ScMn2 (space group Ama2) / r2SCAN / ρ_calc: 5.07 g cm⁻³ / E_hull (compound itself excluded from the hull): 9 meV atom⁻¹ / cohesive energy Ec: 3.62 eV atom⁻¹ / DOS at the Fermi level: 0.67 per eV per atom
Gd(SeO3)F (space group P21/m) / r2SCAN / magnetic moment per atom: 1.17 Bohr magnetons per atom
Sr2FeO3Br (space group P4/nmm) / PBE / magnetic moment per atom: 0.00 Bohr magnetons per atom
olivine-type NaYGeO4 / r2SCAN / calculated band-gap energy: 4.42 eV
Cd4OF6 (space group P42/nmc) / DD-r²SCANH with spin-orbit coupling / DD-r2SCANH minimum direct gap minus fundamental gap: 0.00 eV
RbTe6 (space group C2/c) / r²SCAN+rVV10 / magnetic moment per atom: 0.00 Bohr magnetons per atom
ordered Cs0.75Li0.25Pb (space group R3m) / r2SCAN / magnetic moment per atom: 0.00 Bohr magnetons per atom
CsHoF4 (space group C2/m) / r²SCAN+rVV10 / ρ_calc: 5.29 g cm⁻³ / E_hull (compound itself excluded from the hull): 41 meV atom⁻¹
Lu2PdP2 (space group P6_3/mmc) / r2SCAN / ρ_calc: 8.90 g cm⁻³ / E_hull (compound itself excluded from the hull): 64 meV atom⁻¹ / cohesive energy Ec: 5.37 eV atom⁻¹ / DOS at the Fermi level: 0.30 per eV per atom
LiPbBO3 (space group P-1) / r2SCAN / ρ_calc: 5.13 g cm⁻³ / E_hull (compound itself excluded from the hull): 4 meV atom⁻¹ / cohesive energy Ec: 5.30 eV atom⁻¹
La2Ni2I (space group P6_3/mmc) / r²SCAN+rVV10 / ρ_calc: 6.77 g cm⁻³ / E_hull (compound itself excluded from the hull): -61 meV atom⁻¹ / cohesive energy Ec: 4.72 eV atom⁻¹ / DOS at the Fermi level: 0.84 per eV per atom
V2TcSi (space group P4_2/mmc) / r2SCAN / ρ_calc: 7.31 g cm⁻³ / E_hull (compound itself excluded from the hull): 58 meV atom⁻¹ / cohesive energy Ec: 5.67 eV atom⁻¹ / DOS at the Fermi level: 0.56 per eV per atom